DFT results

An Au dopant on an Al site in AlAs was studied in HSE06, where its highest stable charge equals 1 e and its lowest stable charge equals -2 e.